Simulation summary

When cubic BiGaO$_3$ is calculated with r²SCAN, the E$_{form}$ is -1.5 eV per atom.